1. amorphous In-Zn oxide (In:Zn = 1:2), O atom (bonded to 1 In and 3 Zn at 1.96 to 2.23 Å) (the higher in coupling of 2 such), defect-free, quenched sample 4: r2SCAN with semicore states (remark: such values missed their lab check; a learned potential made the glass) oxygen-17 quadrupolar coupling C_Q 2.72 MHz
2. a single Ga adatom on bare MgO(100): rev-vdW-DF2 (remark: the same calculation in r2SCAN+rVV10 missed its lab check on metal adatoms) energy of adsorption from the free atom (negative for stable adsorption) -0.851 eV
3. Cl-terminated Si(100)-(2×1) (one Cl per dimer atom), etch step Cl2(g) → Cl (on the site's neighbour Si and the site's own Sn) + Cl (on the site's own Sn), with the surface's Si-Sn (the named bond) parted (the first reaction of Cl2 near the Sn-Si back bond of (*Si)2SnCl2; once the site has reacted with 1 Cl2; Sn in place of the reacting Si atom), supercell cross-section 1.18 nm²: transition-state theory on r2SCAN+rVV10 (remark: this method missed its lab check on barriers; a higher saddle may lie on the way; another bond may react more easily; includes the strain of a crowded layer) log10 of the elementary-step rate per free surface site in s⁻¹ from the gas at p = 1 Torr and T = 25 °C -9.6, log10 of the elementary-step rate per free surface site in s⁻¹ from the gas at p = 1 Torr and T = 250 °C -4.5, log10 of the elementary-step rate per free surface site in s⁻¹ from the gas at p = 1 Torr and T = 600 °C -1.6, base-10 logarithm of the first-order rate constant in s⁻¹ for reaction of the adsorbed reactant at 25 °C -3.7, base-10 logarithm of the first-order rate constant in s⁻¹ for reaction of the adsorbed reactant at 250 °C 3.0, base-10 logarithm of the first-order rate constant in s⁻¹ for reaction of the adsorbed reactant at 600 °C 6.5
4. amorphous GaZnO_x (Ga/Zn = 5/1), O atom (bonded to 2 Ga and 1 Zn; 3.07 Å from the defect) at interstitial H (charge -1; as a hydroxyl; nearest metals Ga at 2.5 Å, Ga at 2.5 Å, Ga at 2.5 Å, Zn at 2.6 Å and Ga at 3.2 Å): LAK on r2SCAN geometries (remark: such values missed their lab check; a learned potential made the glass; metals trap two of the electrons) oxygen-17 quadrupolar coupling C_Q 5.17 MHz